First-principles data

Formula	Case	Method	Result
Si(001)-(2×1)-H surface with SB steps (unrebonded)	reaction BH3(g) + H* → BH2* + H2(g) (exchange with a surface group; the two bonds swap partners) at a surface Si atom at a step's edge, cell cross-section 4.73 nm² parallel to the surface	r2SCAN+rVV10	d_B-Si (new bond, final state) 1.94 Å
unpassivated, adsorbate-free Si(001) surface, 2×1	reaction BH3(g) → BH2* + H* (dissociative adsorption; BH2 goes to the Si atom and H to the P atom) at the two atoms of one dimer (bare Si and bare P), cell cross-section 2.36 nm² parallel to the surface	r2SCAN+rVV10	d_B-Si (new bond, final state) 1.97 Å; d_H-P (new bond, final state) 1.42 Å